Crystal	Symmetry	Case	Theory	Result
Cu3Be2H	I4/mmm	-	r2SCAN meta-GGA	crystal density 6.56 g/cc; E_compound − E_competing phases 159 meV/atom; cohesive energy of the solid 3.52 eV/atom; electronic DOS g(EF) 0.25 per eV per atom
rhombohedral lead zirconate	R3c	-	DD-r2SCANH with spin-orbit coupling	calculated electronic band gap 4.39 eV
La4Pt3	I-43d	-	DFT (PBEsol)	net magnetization 0.00 Bohr magnetons per atom
K2Au	I4/mcm	-	r2SCAN meta-GGA	smallest principal plasma frequency ħω_p 2.29 eV; solar absorptance of a flat surface 59 %; quasi-static Q_LSPR (−ε1/ε2) at 555 nm 0.00; reflectance at 555 nm 38 %; visible light transmittance of a film 10 nm thick 73 %; 555 nm reflectivity contrast between light polarizations 26 points
NaLaPdO3	C2/m	-	r2SCAN meta-GGA	volume 14.2 Å³/atom
Na2TlBS3	Cm	-	r2SCAN+rVV10	net magnetization 0.00 Bohr magnetons per atom
Cs2Cu2TiTe4	C222	temperature: 300	Boltzmann equation in PET-MAD, on a structure that the potential relaxed and DFT didn't	coherence (tunnelling) conductivity normalised to total κL at 300 K (BTE, MLIP force constants) 8 %; four-phonon scattering rate normalized to the total rate for heat-carrying phonons at 300 K (BTE with MLP force constants) 16 %; Λ at κ_cum/κL = 0.5 (MLP-based phonon BTE, 300 K) 15.7 nm
BeB2Te4	I-4	-	G0W0@r2SCAN (with r2SCAN's spin-orbit coupling added)	calculated Eg^dir (G0W0+SOC) 2.09 eV; calculated minimum direct gap minus fundamental gap from G0W0 with spin-orbit coupling 0.55 eV
KNa2Cu3Sb2	R-3m	temperature: 600, bands: hse06, doping: 20	Boltzmann transport at a constant relaxation time (r2SCAN's bands fitted to HSE06's, with spin-orbit coupling)	p-type Seebeck coefficient S (CRTA, p = 10²⁰ cm⁻³, T = 600 K) 127 μV/K; transport effective mass of holes for p = 10²⁰ cm⁻³ at 600 K 0.62 m0; Fermi surface complexity factor at 600 K for a hole concentration of 10²⁰ cm⁻³ 0.8; p-type power factor maximised over carrier concentration at 600 K for a 10 fs scattering time 8.4 μW/(cm K²); doping-optimized p-type power factor along the most favorable axis at 600 K for a 10 fs scattering time 23.6 μW/(cm K²); peak σS² along the most favourable axis relative to σS² along the least favourable axis at equal p-type doping (600 K) 1.8
BiSI (bismuth sulfoiodide)	C2/m	-	r2SCAN+D3	net magnetization 0.00 Bohr magnetons per atom
ZrRhCu2	I4/mmm	-	r2SCAN meta-GGA	crystal density 9.23 g/cc; E_compound − E_competing phases 2 meV/atom; cohesive energy of the solid 5.17 eV/atom; electronic DOS g(EF) 0.33 per eV per atom
Pd2In3Sn	Pmma	-	a learned potential, at 300 K with vibrations, on a structure that the potential relaxed and DFT didn't	vibrationally corrected equilibrium volume at 300 K (machine learning interatomic potential) 21.52 Å³/atom
TlSnTeBr	R3m	-	r2SCAN+rVV10	net magnetization 0.00 Bohr magnetons per atom
ZrGeTe	P4/nmm	-	r2SCAN+D4, for the best-conducting or the mean polarisation	Epl of the lowest plasmon mode (best-conducting or average polarization) 17.83 eV
MgTi2B2O2	R-3m	-	r2SCAN+rVV10	net magnetization 0.00 Bohr magnetons per atom
Sc2TeSe	P-6m2	-	optB86b-vdW	volume 22.7 Å³/atom